Computed values

Q: What does r²SCAN on HSE06 geometries give for a Zn atom occupying a Ga lattice site paired with a Si atom occupying an As lattice site (ZnGa–SiAs) in zinc-blende AsGa (space group F-43m, no. 216) (charge -1, spin 1/2, about C3v symmetry, nucleus: As with 4 Ga at 2.45 to 2.48 Å, 3.95 Å from the atom with the most spin, mean of 3 alike) (remark: the isotropic part lacks core polarization; in a test radical the isotropic part was over 25% off the all-electron value)?
A: The ⁷⁵As isotropic hyperfine coupling constant a_iso is 39.3 MHz and the axial hyperfine interaction parameter b for ⁷⁵As (where A∥ = a + 2b) is 16.3 MHz.